one-shot HSE06 on r2SCAN+rVV10 orbitals and geometries gives a free-standing (011) slab of polar orthorhombic (Pca21) Hf0.5Zr0.5O2 with 8 cation layers (polarized along c, alternating planes of hafnium and zirconium, F⁻ attached to the positive face and fluorine substituted for oxygen on the negative face, 2 of each per 37 Å²) (remark: not checked against measurements; it may have no barrier to the lower form; only metastable; the k-mesh can miss a band edge) an ionisation energy EI on the P+ side of 6.87 eV, an ionisation energy at the polarisation's negative face of 6.65 eV, a χ (P⁺ surface) of 1.69 eV, a depth of the conduction band minimum below the vacuum level of the negative polar face of 1.46 eV and a calculated energy band gap (counting any surface states) of 5.19 eV.

one-shot HSE06 on r2SCAN+rVV10 orbitals and geometries gives a free-standing (100) film of 8 cation layers cut from rock salt (Fm-3m) AlN (2×2 cell, with 3 H2O taken up on each face per 32 Å² cell) (remark: not checked against measurements; it may have no barrier to the lower form; sensitive to the arrangement of H; only metastable; the k-mesh can miss a band edge) a mean IE of the two faces of 5.78 eV, an electron affinity averaged over both surfaces of 1.38 eV and a calculated energy band gap (counting any surface states) of 4.39 eV.

r2SCAN+rVV10 gives a T-phase (P42/nmc) ZrO2 (110) film with 2 layers of metal ions and vacuum on both sides (indexed to lattice parameters 3.6, 3.6 and 5.2 Å, clean slab with relaxed in-plane lattice vectors, areas of the bulk-truncated slab) (remark: not checked against measurements; the film left that phase as it relaxed, and what it became depends on the search; the k-mesh can miss a band edge) a mean IE of the two faces of 8.58 eV, an electron affinity averaged over both surfaces of 3.50 eV and a calculated energy band gap (counting any surface states) of 5.08 eV.

one-shot HSE06 on r2SCAN+rVV10 orbitals and geometries predicts that an M-phase (P21/c) HfO2 (001) film with 6 layers of metal ions and vacuum on both sides (2×1 cell, bare, doped with 1 N for O and 1 F for O per 53 Å² cell, dopants in the middle layers) (remark: not checked against measurements; the k-mesh can miss a band edge) has an ionisation energy I measured to the upper of the slab's two vacuum levels of 8.18 eV, a surface ionization potential on the side where the vacuum level lies lower of 7.72 eV, an electron affinity (E_vac − EC), higher-E_vac face of 3.22 eV, an EEA on the low-vacuum-level side of the slab of 2.76 eV and a calculated energy band gap (counting any surface states) of 4.96 eV.